First-principles data

1. N5 Ti3 Zr2 (R$\bar{3}$m): MACE-MPA-0 (machine-learned potential) volume per atom 10.6 Å^3/atom
2. Al1 B2 N3 (Fmm2): r2SCAN+rVV10 volume per atom 10.0 Å^3/atom
3. C1 N3 Zr4 (Cmmm), +1% uniaxial strain along [001]: PET-OMAD-S (machine-learned potential) volume per atom 12.1 Å^3/atom
4. C2 Nb1 V1 (P$\bar{6}$m2), at 10 GPa: PET-OMat-S (machine-learned potential) volume per atom 10.1 Å^3/atom
5. Pt3NiSi4 (Pm), -1% biaxial strain in the (001) plane: DFT (PBEsol) volume per atom 14.0 Å^3/atom
6. C4 N2 Nb3 Ta3 (Pm), +4.5% uniaxial strain along [001]: PET-OMAD-S (machine-learned potential) volume per atom 12.0 Å^3/atom
7. ZnSnPb2O4 (I4mm): rev-vdW-DF2 volume per atom 18.8 Å^3/atom
8. Al3 As2 P1 (I$\bar{4}$m2), +2.25% uniaxial strain along [100]: DFT (PBEsol) volume per atom 22.3 Å^3/atom